Computed values

Within r²SCAN on r²SCAN+rVV10 geometries, a freestanding (-111)-oriented monoclinic HfO2 (P21/c) thin film with a thickness of 6 cation layers (bare, defects per 44 Å²: 2 Al on Hf and 1 V_O, dopant position: cation layer 1 (surface)) (remark: the same calculation in r2SCAN+rVV10 missed its lab check) is found to have a segregation energy from the film's middle (negative if favorable) of -0.695 eV per Al.
Within r²SCAN on r²SCAN+rVV10 geometries, a slab model of the orthorhombic Pca21 ZrO2 (001) surface (free-standing, 6 cation layers) (c as the polar axis, (1×2) cell, adsorbates: 2 OH⁻ (positive face) and 2 H⁺ (negative face), defects per 53 Å² cell: 2 Al_Zr and 1 V_O, dopant site: outermost cation layer at the positive polar face) (remark: the same calculation in r2SCAN+rVV10 missed its lab check; includes a lasting rearrangement of the host; the doped film is only metastable with the dopants in the middle) is found to have a segregation energy from the film's middle (negative if favorable) of -0.706 eV per Al.